formula, symmetry, system, theory, remark, result
wurtzite beryllium oxide, -, "boron replacing beryllium (B_Be), net spin 0 μB at charge -3 and 1 μB at charge -4, in a metastable form at charge -4", DD-r2SCAN, the same atoms are lower as another defect; an unsure charge correction; one vibration describes it poorly; such values missed their lab check, "Huang–Rhys factor in charge state -3, starting from the geometry of charge state -4 30; effective mode energy in charge state -3, one-dimensional -3/-4 configuration coordinate 71 meV; Huang–Rhys factor in charge state -4, starting from the geometry of charge state -3 28; effective mode energy in charge state -4, one-dimensional -3/-4 configuration coordinate 56 meV; 0 K emission peak width (FWHM) for capture of a VBM hole by the -4 charge state 0.77 eV"
single Sb adatom at a triangular-microfacet step edge (B step) on the (111) face of Pd, -, -, PBEsol, the program warned about an electronic state, E(step foot) − E(terrace) -0.977 eV
Si cluster model Si(SiH3)3-H undergoing Si-H oxidation by peroxyacetic acid in water, -, "3 further explicit waters, etchant at 1 mol/L, one-step oxidation", ωB97M-V/SMD//B3LYP-D4, this method missed its lab check, "gas-phase electronic term ΔE‡_gas of the Gibbs energy of activation at 25 °C 116.8 kJ/mol; ΔΔG‡_solv (continuum model, 25 °C) -23.4 kJ/mol; zero-point energy contribution to the Gibbs free energy of activation at 25 °C -3.3 kJ/mol; thermal contribution to the activation enthalpy (excluding zero-point energy) at 25 °C 1.1 kJ/mol; −TΔS‡ at 25 °C 52.6 kJ/mol"
"HfO2(-111) (monoclinic), bare then modified, O ⟶ 2 Br at 5.3 nm⁻²", -, "recoil ejection of HfBr2 from the surface, kick along the outward normal to the group HfBr2 as a whole, which has 3 Hf-Br and 1 Hf-O bonds to the surface and whose Hf lies 2.07 Å below the highest atom, 1.31 nm² cell at 0 K, one trajectory after a recoil of 12.2 eV, the departing fragment being the kicked atoms with any ligands that hung on them, less any that have broken away", r2SCAN molecular dynamics, "may be off, as the trajectory didn't conserve energy well", out-of-plane kinetic energy of the departing fragment at 20.04 fs 10.40 eV; out-of-plane kinetic energy of the departing fragment at 44.04 fs 7.03 eV; out-of-plane kinetic energy of the departing fragment at 71.81 fs 5.14 eV; out-of-plane kinetic energy of the departing fragment at 101.64 fs 3.08 eV; out-of-plane kinetic energy of the departing fragment at 139.95 fs 2.75 eV; out-of-plane kinetic energy of the departing fragment at 179.47 fs 2.71 eV
bimolecular gas-phase abstraction step GeH3 + BBr3 → GeH3Br + BBr2, -, -, transition-state theory with Eckart tunneling on PBE0-D3(BJ)//ωB97X-D3(BJ), -, base-10 logarithm of the limiting high-pressure rate constant k∞ in cm³ molecule⁻¹ s⁻¹ at 100 °C -20.9; base-10 logarithm of the limiting high-pressure rate constant k∞ in cm³ molecule⁻¹ s⁻¹ at 200 °C -19.4; base-10 logarithm of the limiting high-pressure rate constant k∞ in cm³ molecule⁻¹ s⁻¹ at 300 °C -18.3; base-10 logarithm of the limiting high-pressure rate constant k∞ in cm³ molecule⁻¹ s⁻¹ at 400 °C -17.6
reaction HiPr-amd* → iPr-amd* + H* on Al-terminated Ni2Al3(10-11), -, "HiPr-amd: N,N'-diisopropylacetamidine, iPr-amd: N,N'-diisopropylacetamidinate", RPBE//rev-vdW-DF2, -, energy barrier for the surface reaction from the adsorbed initial state 1.11 eV; transition-state energy referenced to the vapor-phase reactant 0.65 eV
beta-gallium(III) oxide, C2/m, "silicon–zinc complex (Si_Ga–Zn_Ga), charge 0, on the Ga site with 4 O at 1.84 to 1.87 Å, atom: Zn with 4 O at 1.90 to 1.99 Å, part of the defect", PBEsol ΔSCF on r2SCAN geometries, "such values missed their lab check, which had only other elements", Zn 2p XPS chemical shift vs. Zn on the Ga site (q = -1) 0.63 eV
"4H polytype SiC(11-20), adsorbed S coverage 7.5 nm⁻² on the initially clean surface", -, "reaction 1/2 S2(g) → S(surface), 1.07 nm² cell", HSE06//r2SCAN+rVV10, r2SCAN+rVV10 missed its lab check on metals, "mean differential reaction energy over the range from zero to this coverage -2.04 eV; avg. reaction energy, initial coverage 3.7 nm⁻², final coverage as stated -1.87 eV"
a (001) superlattice of perovskite SrTiO3 and CaTiO3, -, "3 and 1 cation planes in turn, stress-free, space group Pmc21, pseudocubic axes a ≤ b, single domain at 0 K and fixed strain", r2SCAN+rVV10 with PBEsol's Born charges and ε∞, "this method missed its lab check; the cell is polar, so this may be a frozen ferroelectric's response; omits the quantum motion that keeps real SrTiO3 non-polar", "k value normal to the layers between fields of ±1 MV/cm 191; induced polarization P_ind (1 MV/cm, E ⊥ layers) 16.85 μC/cm²; energy-storage density W at E = 1 MV/cm (E ⊥ layers) 6.14 J/cm³"
"AlN(10-10), with one F on each top Al and one H on each top N", -, "recoil ejection of H from the surface, kick along the outward normal to the H atom, which has 1 H-N bond to the surface and lies 0.64 Å below the highest atom, 0.93 nm² cell at 0 K, one trajectory after a recoil of 5.507 eV", r2SCAN molecular dynamics, -, potential energy change ΔV at 1.79 fs along the trajectory 2.07 eV; potential energy change ΔV at 4.32 fs along the trajectory 4.09 eV; potential energy change ΔV at 8.34 fs along the trajectory 4.88 eV; potential energy change ΔV at 14.13 fs along the trajectory 5.16 eV; potential energy change ΔV at 21.44 fs along the trajectory 5.19 eV
Si(111) with one H on each top Si atom, -, "etch step (*Si)SiI3 + I(g) → *Si• + SiI4(g) (I• breaking the last Si-Si back bond; once the site has reacted with 2 HI), 1.15 nm² cell", HSE06-D3(BJ)//r2SCAN+rVV10, not checked against measurements; other bonds change too; the path was followed in a higher electronic state, energy change on desorption of the gaseous product 0.75 eV
amorphous 1:4:1 indium-gallium-zinc oxide, -, "O atom (bonded to 2 Ga and 2 Zn; 2.98 Å from the defect) at an O vacancy (charge +2; the missing O was bonded to 2 Ga and 1 Zn; nearest metals Zn at 2.0 Å, Ga at 2.4 Å, Ga at 3.0 Å, Zn at 3.5 Å and In at 3.6 Å)", HSE06 on r2SCAN geometries, such values missed their lab check; a learned potential made the glass, electric quadrupole coupling constant C_Q of the O-17 nucleus 3.30 MHz
Ta, Im-3m, "Pd on Ta's site next to a vacancy of Ta, in the lowest form on its migration path", RPBE, the same calculation in PBEsol missed its lab check, trace of the relaxation volume tensor -11.8 Å^3
WCl5 on the pristine trigonal α-quartz SiO2 (0001) surface closed by siloxane bridges, -, "coverage 0.70 per nm², intact", rev-vdW-DF2//r2SCAN+rVV10, not checked against measurements, binding energy to the surface (negative if bound) -0.36 eV
β-silicon nitride, -, "phosphorus–oxygen complex (P_Si–O_i), net spin 1 μB at charge 0 and 0 μB at charge -1", DD-r2SCAN, it has rearranged away from the named sites; such values missed their lab check, "vertical emission energy for radiative electron capture at charge state 0 3.66 eV; vertical electron photoionization energy of the defect in charge state -1 5.63 eV; vertical transition energy for radiative hole capture, initial charge state -1 1.32 eV; vertical hole photoionization energy of the defect in charge state 0 3.29 eV"
an O vacancy near the interface of Al2O3 on In-terminated InP(001), -, "0.7 Å into the amorphous Al2O3 from interface 2, the lower cation-terminated (001) face of InP against Al2O3, at a site bonded to 2 Al + 1 In", HSE06, one site in one model; a lower structure may be missing; this method missed its lab check; includes rebonding, mass-weighted distortion ΔQ (+2/0) 14.3 amu^½ Å